Simulation summary

Compound	Space group	Functional	Average first-shell bond length around the Mg site [angstrom]
monoclinic Mg4SnSiO8	#10	GGA-PBE	2.080
monoclinic Mg3In2GeO8	#8	GGA-PBEsol	2.000